Simulation summary

## monoclinic CdCu2SiS3Te (Cm, #8)
HSE results
ΔE_f: -0.53 eV/atom

## monoclinic C10H10Br4 (P21/c, #14), at 6 gigapascals
LDA results
computed smallest direct gap: 2.518 eV

## triclinic BiAu2In (P-1, #2)
LDA results
density of states within about 0.4 eV of the Fermi energy: 0.347 states/eV per atom

## rhombohedral In2ZnAg (R-3m, #166)
r2SCAN+D4 results
remark: doubtful
average band velocity magnitude at E_F: 9.840 10⁵ m/s

## LaCu6As2 (P4/mmm)
GGA-PBEsol results
V/N: 15.1 Å3/atom

## cubic Ni3Ru (Pm-3m, #221), cell parameters taken from RuPd3
PET-OMat-S (machine-learned potential) results
longitudinal wave speed c_L in a polycrystal: 3.438 km/s
S-wave velocity of the polycrystalline material: 2.103 km/s
Θ_D (elastic): 281.1 K

## zinc-blende BeS (F-43m), -2% biaxial strain in the (001) plane
HSE results
V/N: 13.9 Å3/atom

## TiSe3 (Cmcm)
LDA results
density of states within about 0.2 eV of the Fermi energy: 0.176 states/eV per atom

## tetragonal ordered GaTe0.5S0.5 (P4/mmm, #123), cell parameters taken from Al2TeS
LDA results
density of states within about 0.2 eV of the Fermi energy: 0.345 states/eV per atom
average band velocity magnitude at E_F: 8.734 10⁵ m/s

## V6N (P-31m)
GGA-PBEsol results
density of states within about 0.2 eV of the Fermi energy: 1.351 states/eV per atom

## rhombohedral Sn2Ga2Co3 (R-3m, #166)
GGA-PBEsol results
computed band-gap energy: 0.00 eV

## Ni2Al3 (P63/mmc), at 6 GPa
MS-B86bl results
density of states within about 0.2 eV of the Fermi energy: 0.436 states/eV per atom

## V2CrRu9 (P4/mmm)
MACE-MPA-0 (machine-learned potential) results
V/N: 13.7 Å3/atom

## Co4Pt5Cu (P4/mmm), +1% biaxial strain in the (001) plane
GGA-PBEsol results
strain along the (001) plane normal: -1.190 %

## monoclinic AuRhBa4 (C2/m, #12)
HSE results
V/N: 47.2 Å3/atom

## tetragonal Ga2AgPt4Fe (P4/mmm, #123)
MACE-MPA-0 (machine-learned potential) results
remark: not the ground state
Hill-averaged shear modulus G_H: 42.91 GPa
E_Hill: 118.7 GPa
C11: 201.5 GPa
C12: 156.7 GPa
C13: 145.5 GPa
C33: 217.0 GPa

## rhombohedral ZrB2C (R-3m, #166)
r²SCAN results
ΔE_f: -0.48 eV/atom

## tetragonal Mg3NiMn2 (P4/mmm, #123)
PBEsol+DMFT results
computed band-gap energy: 0.00 eV

## tetragonal RuRbCsCl4Br2 (I-4m2, #119)
r²SCAN results
remark: doubtful: the run may have ended in a false, metastable or unconverged electronic or spin state
density of states within about 0.2 eV of the Fermi energy: 0.506 states/eV per atom
spin polarization P close to the Fermi level: -100 %
C11: -26.63 GPa
C12: 58.36 GPa

## triclinic Cu2HPS4 (P1, #1)
GGA-PBEsol results
ΔE_f: -0.27 eV/atom

## tetragonal Au2TlSb (P4/mmm, #123)
optB88-vdW results
ΔE_f: 0.11 eV/atom

## orthorhombic HfZnCuLiS4 (P222, #16)
HLE16 results
computed band-gap energy: 1.89 eV

## orthorhombic ZnSr2PAs (Cmc21, #36)
LC-ωPBE results
computed band-gap energy: 5.82 eV

## tetragonal Ga2Al2Co2Mn (P4mm, #99)
LDA (VWN) results
density of states within about 0.4 eV of the Fermi energy: 0.659 states/eV per atom
spin polarization P close to the Fermi level: -31.38 %
largest single-site spin moment (m_max): 1.424 Bohr magnetons